Simulation summary

| Compound | Theory | Remark | Thermochemical reaction threshold ΔE(0 K) [eV] |
|---|---|---|---|
| gas-phase dissociative ionization e⁻ + TiF4(NHMe2) → TiF3(NHMe2) + F⁺ + 2 e⁻ | r2SCAN-D4//ωB97X-D3(BJ) | not checked against measurements | 23.43 |